First-principles data

crystal; space group; system; functional; result
In2NiCa; Cmcm; element: In; r2SCAN, harmonic; "lowest optical phonon at Γ (negative if imaginary) by r2SCAN 77 cm⁻¹; highest phonon at Γ without the LO shift by r2SCAN 191 cm⁻¹; lowest phonon among the waves that double the cell (negative if imaginary) by r2SCAN 48 cm⁻¹; most imaginary phonon (negative, or 0 if there is none) by r2SCAN 0 cm⁻¹; top of the phonon spectrum by r2SCAN 198 cm⁻¹; mean phonon frequency by r2SCAN 130 cm⁻¹"
W4SrO12; Im-3m; -; r2SCAN+rVV10, harmonic; "lowest optical phonon at Γ (negative if imaginary) by r2SCAN 41 cm⁻¹; highest phonon at Γ without the LO shift by r2SCAN 917 cm⁻¹; lowest phonon among the waves that double the cell (negative if imaginary) by r2SCAN 42 cm⁻¹; most imaginary phonon (negative, or 0 if there is none) by r2SCAN 0 cm⁻¹; top of the phonon spectrum by r2SCAN 989 cm⁻¹; mean phonon frequency by r2SCAN 377 cm⁻¹"
MnCs2Te2; Ibam; -; harmonic phonons (r2SCAN+rVV10, with PBEsol+U's Born charges); "lowest optical phonon at Γ (negative if imaginary) by r2SCAN 39 cm⁻¹; highest phonon at Γ without the LO shift by r2SCAN 193 cm⁻¹; lowest phonon among the waves that double the cell (negative if imaginary) by r2SCAN 5 cm⁻¹; most imaginary phonon (negative, or 0 if there is none) by r2SCAN 0 cm⁻¹; top of the phonon spectrum by r2SCAN 197 cm⁻¹; mean phonon frequency by r2SCAN 85 cm⁻¹"
Bi3PrSe6; P2_1/m; -; r2SCAN+rVV10, harmonic; "lowest optical phonon at Γ (negative if imaginary) by r2SCAN 16 cm⁻¹; highest phonon at Γ without the LO shift by r2SCAN 195 cm⁻¹; lowest phonon among the waves that double the cell (negative if imaginary) by r2SCAN 10 cm⁻¹; most imaginary phonon (negative, or 0 if there is none) by r2SCAN 0 cm⁻¹; highest phonon by r2SCAN with dispersion forces 200 cm⁻¹; mean phonon frequency by r2SCAN 110 cm⁻¹"
Hf2(CN2)N2; P-3m1; -; r2SCAN, harmonic; "lowest optical phonon at Γ (negative if imaginary) by r2SCAN 116 cm⁻¹; highest phonon at Γ without the LO shift by r2SCAN 2112 cm⁻¹; lowest phonon among the waves that double the cell (negative if imaginary) by r2SCAN 17 cm⁻¹; most imaginary phonon (negative, or 0 if there is none) by r2SCAN 0 cm⁻¹; top of the phonon spectrum by r2SCAN 2238 cm⁻¹; mean phonon frequency by r2SCAN 494 cm⁻¹"
Ho3Cu4Ge4; Immm; -; r2SCAN, harmonic; "lowest optical phonon at Γ (negative if imaginary) by r2SCAN 30 cm⁻¹; highest phonon at Γ without the LO shift by r2SCAN 242 cm⁻¹; lowest phonon among the waves that double the cell (negative if imaginary) by r2SCAN 48 cm⁻¹; most imaginary phonon (negative, or 0 if there is none) by r2SCAN 0 cm⁻¹; top of the phonon spectrum by r2SCAN 246 cm⁻¹; mean phonon frequency by r2SCAN 144 cm⁻¹"
Ni6CaSi4; P-6m2; element: Ni; r2SCAN, harmonic; "lowest optical phonon at Γ (negative if imaginary) by r2SCAN 115 cm⁻¹; highest phonon at Γ without the LO shift by r2SCAN 407 cm⁻¹; lowest phonon among the waves that double the cell (negative if imaginary) by r2SCAN 77 cm⁻¹; most imaginary phonon (negative, or 0 if there is none) by r2SCAN 0 cm⁻¹; top of the phonon spectrum by r2SCAN 422 cm⁻¹; mean phonon frequency by r2SCAN 245 cm⁻¹"
Y3Sc2Ge3; P63/mcm; -; r2SCAN, harmonic; "lowest optical phonon at Γ (negative if imaginary) by r2SCAN 83 cm⁻¹; highest phonon at Γ without the LO shift by r2SCAN 264 cm⁻¹; lowest phonon among the waves that double the cell (negative if imaginary) by r2SCAN 66 cm⁻¹; most imaginary phonon (negative, or 0 if there is none) by r2SCAN 0 cm⁻¹; top of the phonon spectrum by r2SCAN 266 cm⁻¹; mean phonon frequency by r2SCAN 151 cm⁻¹"
BiCs5O; Immm; -; r2SCAN+rVV10, harmonic; "lowest optical phonon at Γ (negative if imaginary) by r2SCAN 18 cm⁻¹; highest phonon at Γ without the LO shift by r2SCAN 261 cm⁻¹; lowest phonon among the waves that double the cell (negative if imaginary) by r2SCAN -8 cm⁻¹; most imaginary phonon (negative, or 0 if there is none) by r2SCAN -8 cm⁻¹; top of the phonon spectrum by r2SCAN 301 cm⁻¹"
ScMgGa2; P4/mmm; -; r2SCAN, harmonic; "lowest optical phonon at Γ (negative if imaginary) by r2SCAN 125 cm⁻¹; highest phonon at Γ without the LO shift by r2SCAN 248 cm⁻¹; lowest phonon among the waves that double the cell (negative if imaginary) by r2SCAN 49 cm⁻¹; most imaginary phonon (negative, or 0 if there is none) by r2SCAN 0 cm⁻¹; top of the phonon spectrum by r2SCAN 282 cm⁻¹; mean phonon frequency by r2SCAN 160 cm⁻¹"
ZnHf2N; P6_3/mmc; -; r2SCAN, harmonic; "lowest optical phonon at Γ (negative if imaginary) by r2SCAN 48 cm⁻¹; highest phonon at Γ without the LO shift by r2SCAN 542 cm⁻¹; lowest phonon among the waves that double the cell (negative if imaginary) by r2SCAN 31 cm⁻¹; most imaginary phonon (negative, or 0 if there is none) by r2SCAN 0 cm⁻¹; top of the phonon spectrum by r2SCAN 557 cm⁻¹; mean phonon frequency by r2SCAN 226 cm⁻¹"
HfNbC2; R-3m; -; r2SCAN, harmonic; "lowest optical phonon at Γ (negative if imaginary) by r2SCAN 144 cm⁻¹; highest phonon at Γ without the LO shift by r2SCAN 699 cm⁻¹; lowest phonon among the waves that double the cell (negative if imaginary) by r2SCAN 101 cm⁻¹; most imaginary phonon (negative, or 0 if there is none) by r2SCAN 0 cm⁻¹; top of the phonon spectrum by r2SCAN 699 cm⁻¹; mean phonon frequency by r2SCAN 372 cm⁻¹"